First-principles data

## gaseous TiOF2, name: difluorooxotitanium
ωB97M-V//ωB97X-D3(BJ) results
ΔE for cation relaxation from the neutral equilibrium structure: -0.90 eV
E(anion, optimized) − E(anion, neutral geometry): -0.29 eV

## B2 RuAl in Pm-3m
optB88-vdW//rev-vdW-DF2 results
remark: not checked against measurements
temperature-dependent free energy of formation evaluated at 200 °C in the harmonic approximation: -0.636 eV atom⁻¹
temperature-dependent free energy of formation evaluated at 300 °C in the harmonic approximation: -0.633 eV atom⁻¹
temperature-dependent free energy of formation evaluated at 400 °C in the harmonic approximation: -0.631 eV atom⁻¹

## dehydrated amorphous SiO2 with strained, exposed Si sites and 1.4 free OH/nm², C atom (in CH3O; bonded to 3 H and O) of reacted Hf(OMe)4 (split into C3H9HfO3 (on O and Si) and CH3O (on Si)), adsorption density 0.69 nm⁻²
r2SCAN ΔSCF on r2SCAN+rVV10 geometries results
remark: its lab check passed, but had no case like this; one small patch, and a learned potential made the glass; the surface is metastable, as it has a lower form; other products may be lower
C 1s binding energy (referenced to the vacuum level of the adsorbate-free surface, calibrated to one measured line): 291.89 eV

## polar orthorhombic (Pca21) Hf0.5Zr0.5O2 with V on 6.25% of the cation sites and N on 3.12% of the anion sites, zero pressure, single Hf15Zr15V2O62N2 SQS realization, uniform (no nucleation or domain walls) switching via Pbcm with through-plane O displacement past the cations
LDA results
remark: not checked against measurements
polarisation switching barrier: 127.4 meV per formula unit
energy of the polarization-reversed state with respect to the starting state, for a fixed dopant arrangement: -0.1 meV per formula unit
spontaneous polarization Ps (half the switched charge along c): 68.3 μC cm⁻²

## a 5-layer stack of WS2 in AbA CaC AcA CbC BcB stacking, sites lettered from the bottom, anions in capitals
r2SCAN+rVV10 results
van der Waals gap between the facing atomic planes of layers 1 and 2 from the bottom: 3.126 Å
van der Waals gap between the facing atomic planes of layers 2 and 3 from the bottom: 3.126 Å
van der Waals gap between the facing atomic planes of layers 3 and 4 from the bottom: 3.117 Å
van der Waals gap between the facing atomic planes of layers 4 and 5 from the bottom: 3.134 Å

## a-TiO2 (4.1 OH/nm²), reaction Ru(chd)(CO)3 → Ru(chd)(CO)2* + CO (Ru(chd)(CO)3 = tricarbonyl(1,3-cyclohexadiene)ruthenium), supercell area 1.46 nm², p_gas = 10 Pa
transition-state theory on r2SCAN+rVV10 results
remark: this method missed its lab check on sticking probabilities; a lower path may exist; one patch of a glass that a learned potential made
Arrhenius Ea of the reaction from the adsorbed state at 250 °C: 1.65 eV
log10 of the attempt frequency for reaction from the adsorbed state in s⁻¹ at 250 °C: 13.2
log10 of the rate constant from the adsorbed state in s⁻¹ at 250 °C: -2.7
log10 of the rate constant of the reverse reaction in s⁻¹ at 250 °C: 8.2
base-10 logarithm of the reactive sticking coefficient, 250 °C: -13.0

## the reaction PF* → F* + P* on Al/Rh-terminated RhAl(110)
RPBE//rev-vdW-DF2 results
remark: not checked against measurements
reaction energy for separately adsorbed reactants and products: -0.15 eV

## SrPd2Bi2 in P21/m, r2SCAN structure, axes b < a < c
r2SCAN + Boltzmann transport with a constant mean free path results
remark: not checked against measurements; without dispersion, so weakly bound layers or chains may lie too far apart
orbital contribution to the transverse MR ratio (3-axis avg., B·λ = 100 T·nm): 3.3 %
orbital contribution to the transverse MR ratio (3-axis avg., B·λ = 1000 T·nm): 62 %
longitudinal orbital MR ratio [ρ(B) − ρ(0)]/ρ(0) at Bℓ = 100 T nm, three-axis mean: 1.7 %
longitudinal orbital MR ratio [ρ(B) − ρ(0)]/ρ(0) at Bℓ = 1000 T nm, three-axis mean: 23 %

## InGaZnO4 quenched into the amorphous state at 3 K ps⁻¹, In atom (bonded to 5 O; to 6 O without the defect; 3.93 Å from the defect) at an O vacancy holding two H (charge 0; as two H on metals; the missing O was bonded to 1 In, 1 Ga and 1 Zn; nearest metals Zn at 2.1 Å, In at 2.1 Å, Zn at 2.7 Å, Ga at 3.0 Å and Ga at 3.1 Å)
HSE06 on r2SCAN geometries results
remark: such values missed their lab check, which had only other elements; a learned potential made the glass; the sign means little, as η is near 1
¹¹⁵In nuclear quadrupole coupling constant (C_Q): -314 MHz

## IrAl in Pm-3m, unsupported (100) film with a thickness of 0.75 nm, made, 5 atomic layers, Al-terminated on both sides, T = 300 K, transport along [010]
RPBE on rescaled r2SCAN geometries results
remark: not checked against measurements
Sharvin conductance per width GSh/W at a Fermi-level offset of -0.2 eV: 5.04 G₀/nm
Sharvin conductance per width GSh/W at a Fermi-level offset of -0.1 eV: 4.82 G₀/nm
Sharvin conductance per width GSh/W at a Fermi-level offset of +0.1 eV: 5.42 G₀/nm
Sharvin conductance per width GSh/W at a Fermi-level offset of +0.2 eV: 7.15 G₀/nm

## zinc-blende GaP, substitutional silicon impurity at the gallium site (Si_{Ga}), in the q = +1 charge state
PBEsol results
distance between Si and its 4 nearest P neighbours: 2.29 Å
force constant k of the Si–P stretch (4 nearest P atoms): 7.0 eV/Å²

## gaseous InH2(hmds), name: (bis(trimethylsilyl)amido)dihydridoindium
ωB97M-V//ωB97X-D3(BJ) results
ΔE for cation relaxation from the neutral equilibrium structure: -0.61 eV

## Ir bulk in Fm-3m, etch reaction Ir(s) + 2 HCOOH(g) → Ir(HCOO)2(g) + H2(g)
r2SCAN+rVV10 results
overall reaction energy, normalised to the number of atoms removed: 4.09 eV

## tetragonal MoSi2(112) slab with Si termination and a CH3 adsorbate layer, simulation cell of 1.24 nm² in the surface plane
rev-vdW-DF2 results
remark: not checked against measurements
integral adsorption energy per adsorbate at 0.8 nm⁻² (negative if bound): -2.84 eV
integral adsorption energy per adsorbate at 3.2 nm⁻² (negative if bound): -2.75 eV
integral adsorption energy per adsorbate at 4.8 nm⁻² (negative if bound): -2.68 eV

## amorphous indium gallium zinc oxide with an atomic ratio of In:Ga:Zn = 3:1:1, In atom (bonded to 5 O; 3.54 Å from the defect) at an O vacancy (charge +2; the missing O was bonded to 2 In and 2 Zn; nearest metals In at 2.2 Å, In at 2.3 Å, Zn at 2.4 Å, Zn at 2.8 Å and Zn at 3.0 Å)
HSE06 on r2SCAN geometries results
remark: such values missed their lab check, which had only other elements; a learned potential made the glass
¹¹⁵In nuclear quadrupole coupling constant (C_Q): -130 MHz

## bulk crystalline LaF3 in P-3c1, etch reaction LaF3(s) + 3 H(Me2amd)(g) → La(Me2amd)3(g) + 3 HF(g) (Me2amd = N,N'-dimethylacetamidinate)
RPBE//r2SCAN+rVV10 results
remark: only r2SCAN+rVV10 has a lab check's verdict
overall reaction energy, normalised to the number of atoms removed: 4.72 eV